Computed values

With PBEsol+DMFT at 600 K, we obtain for Co$_{4}$Sr$_{6}$O$_{13}$ in Cmmm (double counting: following, kelvin: 600) a proportion of states on the magnetic ions at the poorer edge of the DMFT band gap, defined as 0 if the gap is absent or set by a broad band of 0.00 %.
Calculations on Ga$_{4}$RuCo$_{3}$ in Pmmm (double counting: fixed, kelvin: 600) with r2SCAN+DMFT at 600 K with a fixed double counting yield a proportion of states on the magnetic ions at the poorer edge of the DMFT band gap, defined as 0 if the gap is absent or set by a broad band of 0.00 %.
With r2SCAN+DMFT at 600 K with a fixed double counting, we obtain for Sn$_{2}$Mn in I4/mcm (double counting: fixed, kelvin: 600) a proportion of states on the magnetic ions at the poorer edge of the DMFT band gap, defined as 0 if the gap is absent or set by a broad band of 0.00 %.
With r2SCAN+DMFT at 600 K with a fixed double counting, we obtain for NiCo$_{3}$ in P6$_{3}$/mmc (double counting: fixed, kelvin: 600) a proportion of states on the magnetic ions at the poorer edge of the DMFT band gap, defined as 0 if the gap is absent or set by a broad band of 0.00 %.